| Crystal | System | Functional | Remark | ECN of Zr | Average bond length of Zr [Å] | ECN of O | Average bond length of O [Å] |
|---|---|---|---|---|---|---|---|
| P42/nmc-phase ZrO2 (tetragonal) | epitaxially strained to the (001) plane of the polar phase at +2% biaxial strain, in its own lowest-energy orientation | r2SCAN+rVV10 | the tetragonal cell is distorted, and is tetragonal only on average | 6.5 | 2.134 | 3.3 | 2.137 |